potassium lithium protactinium selenide K2Li2PaSe4 (#12)
functional: r²SCAN+rVV10
computed Eg: 0.86 eV

intermetallic MgNiPd2 (#123)
functional: r2SCAN meta-GGA
Ni 3d PDOS per atom integrated over occupied states: 8.8
occupied Ni 3d band center relative to the Fermi level: -1.63 eV
Pd 4d PDOS per atom integrated over occupied states: 9.5
occupied Pd 4d band center relative to the Fermi level: -3.24 eV

intermetallic Zr2Co3Cu (#194)
functional: r2SCAN meta-GGA
reflectivity at 450 nm: 59 %
reflectivity at 550 nm: 62 %
reflectivity at 633 nm: 64 %
reflectivity at 650 nm: 65 %

GdSeCl (Pmmn)
functional: r²SCAN+rVV10
average net Bader charge per Gd atom: 1.96 e
average net Bader charge per Se atom: -1.23 e
average net Bader charge per Cl atom: -0.73 e

intermetallic Ba3Pt2Zn (#62)
functional: r2SCAN meta-GGA
Ba 5p PDOS per atom integrated over occupied states: 6.0
occupied Ba 5p band center relative to the Fermi level: -14.12 eV
Pt 5d PDOS per atom integrated over occupied states: 9.5
occupied Pt 5d band center relative to the Fermi level: -2.83 eV
Zn 3d PDOS per atom integrated over occupied states: 10
occupied Zn 3d band center relative to the Fermi level: -7.45 eV

iron silicide Fe4Si (#87)
functional: r2SCAN meta-GGA
lightness (L*): 78
CIELAB a*: 0.00
CIELAB b*: 2
chroma C*: 2

intermetallic Sc3CoGa5 (#38)
functional: r2SCAN meta-GGA
D(EF): 0.22 per eV per atom

YBiOSe2 (#129)
functional: HSE06 hybrid DFT
computed Eg: 1.01 eV